* intermetallic Hg8Bi (P-1): r2SCAN+rVV10 cell volume per atom 26.4 Å^3/atom